First-principles data

orthorhombic VWGe₄ (vanadium tungsten germanide) (Pmc2₁, no. 26) by DFT-LDA → density of states N(E) averaged over approximately E_F ± 0.4 eV 0.408 states/eV per atom